DFT results

DFT (r2SCAN) gives ordered Mg₀.₅Zn₀.₅S (Pna2₁) a mean Bader charge (Mg) of 1.68 e, a mean Bader charge (Zn) of 0.97 e and a mean Bader charge (S) of -1.32 e. DFT (r2SCAN) gives V₆FeRh (Cmmm) a mean Bader charge (V) of 0.46 e, a mean Bader charge (Fe) of -0.95 e and a mean Bader charge (Rh) of -1.78 e. DFT (r2SCAN) predicts that Pd2BiAs (R-3m) has a mean Bader charge (Pd) of -0.27 e, a mean Bader charge (Bi) of 0.54 e and a mean Bader charge (As) of 0.00 e. DFT (r2SCAN) gives Ta₃W₂ (I4/mmm) a mean Bader charge (Ta) of 0.50 e and a mean Bader charge (W) of -0.75 e. DFT (r2SCAN) predicts that BaPdCuAl (R3m) has a mean Bader charge (Ba) of 1.22 e, a mean Bader charge (Pd) of -1.70 e, a mean Bader charge (Cu) of -0.74 e and a mean Bader charge (Al) of 1.22 e. DFT (r2SCAN) predicts that IrAl₃ (Cmcm) has a mean Bader charge (Ir) of -4.39 e and a mean Bader charge (Al) of 1.46 e. DFT (r2SCAN) predicts that TaRhB₃ (Cmcm) has a mean Bader charge (Ta) of 1.61 e, a mean Bader charge (Rh) of -0.09 e and a mean Bader charge (B) of -0.51 e. DFT (r2SCAN) predicts that Cr₂PtN (Pmmn) has a mean Bader charge (Cr) of 1.18 e, a mean Bader charge (Pt) of -0.79 e and a mean Bader charge (N) of -1.58 e. DFT (r2SCAN) gives Sc3Zr3Al2 (Pmmm) a mean Bader charge (Sc) of 1.11 e, a mean Bader charge (Zr) of 0.02 e and a mean Bader charge (Al) of -1.68 e. DFT (r2SCAN) predicts that PtSn₄ (P4/nbm) has a mean Bader charge (Pt) of -1.28 e and a mean Bader charge (Sn) of 0.32 e. r2SCAN+rVV10 gives SrHgSiS₄ (Ama2) a mean Bader charge (Sr) of 1.59 e, a mean Bader charge (Hg) of 0.62 e, a mean Bader charge (Si) of 2.69 e and a mean Bader charge (S) of -1.22 e. DFT (r2SCAN) predicts that RhPd₂In₆ (P3̄m1) has a mean Bader charge (Rh) of -1.02 e, a mean Bader charge (Pd) of -0.93 e and a mean Bader charge (In) of 0.48 e.